Simulation summary

PBE gives Ga2 N1 P1 [R3m, No. 160] a formation enthalpy of -0.18 eV atom⁻¹.

PET-OMAD-S (machine-learned potential) predicts that L10 NiZn [P4/mmm, No. 123] (biaxial ε∥ = -0.8%, (001) plane) (remark: without LO-TO splitting) has a top zone-centre optical mode of 267 1/cm.

PBEsol gives Ca1 O6 Sn1 Ti2 [Fm-3m, No. 225] an electron effective mass m* of 0.58 m_0.

PBE predicts that C1 Li1 Ni3 [Pm-3m, No. 221] has a calculated density of 6.107 g cm⁻³, an average distance from each atom to its closest neighbor of 2.034 Å, a length of lattice vector a of 3.757 Å and an average of the 12 shortest interatomic distances from the Li site of 2.657 Å.

r2SCAN predicts that cubic BaTiO3 [Pm-3m, No. 221] (Pmmm prior to relaxation) has a relative total energy (Pm-3m phase taken as zero) of 0.03 meV/atom.

PBEsol predicts that O3 Pb1 Zr1 [Pm-3m, No. 221] (at the lattice parameters of PbTiO3) (remark: without LO-TO splitting) has a top zone-centre optical mode of 805 1/cm.

PET-OMat-S (machine-learned potential) predicts that Al1 In3 Sb4 [R3m, No. 160] has an average volume per atom of 34.9 Å^3/atom.

PBE predicts that Cu1 W1 [P4/mmm, No. 123] has a density of states N(E) averaged over approximately EF ± 0.2 eV of 0.794 states/eV per atom and an average electron speed at the Fermi level of 4.835 10⁵ m/s.

rev-vdW-DF2 gives Au1 Cl6 Li1 Ta1 [R3, No. 146] (-3% uniaxial deformation along [1-100]) a c-axis length of 17.51 Å, a calculated density of 4.818 g cm⁻³, an average distance from each atom to its closest neighbor of 2.418 Å, a shortest Au–X distance (X in the first shell) of 2.449 Å, a longest Au–X distance (X = first-shell neighbor) of 2.552 Å and an average strain perpendicular to the loading direction of 1.176 %.

HSE06 predicts that Cu5 Li3 O4 [C2, No. 5] has a calculated direct band gap of 2.779 eV.

rev-vdW-DF2 gives Ga3 N2 Sb1 [P3m1, No. 156] (biaxial ε∥ = +0.75%, (0001) plane) an average volume per atom of 16.8 Å^3/atom.

MACE-MPA-0+D3(BJ) (machine-learned potential) gives O4 Sn3 Zn1 [Pmm2, No. 25] (biaxial ε∥ = +3%, (001) plane) an E_strained − E_unstrained of 13.88 meV/atom and an average in-plane stress (σxx + σyy)/2 (tensile > 0) of 4.022 GPa.